alpha-Ga was studied in PBEsol, where its calculated E<sub>g</sub> equals 0.00 eV. Measurements on it find a band gap of 0 eV (a metal, no gap).
P substituting for Te (site 1 of 3) in Sb4Se3Te3 [Pm] (1 in 12) was studied in LDA (remark: doubtful: it includes the strain energy of another functional's geometry), where its substitutional energy equals 0.76 eV.